Computed values

Within r2SCAN+rVV10 on rescaled r2SCAN geometries, H trapped at a vacancy of Ni in NiSi2 (space group Fm-3m) (H next to 2 Si) (remark: not checked against measurements) is found to have a binding energy of interstitial H to the vacancy (positive if they attract, without zero-point energy) of 0.68 eV and a binding energy of interstitial H to the vacancy (positive if they attract, with zero-point energy from r2SCAN) of 0.65 eV.
Within PBEsol on rescaled r2SCAN geometries, hydrogen trapped by the carbon vacancy in Ti3SiC2 (space group P63/mmc) (H next to 6 Ti) (remark: not checked against measurements) is found to have a binding energy of interstitial H to the vacancy (positive if they attract, without zero-point energy) of 1.25 eV and a binding energy of interstitial H to the vacancy (positive if they attract, with zero-point energy from r2SCAN) of 1.22 eV.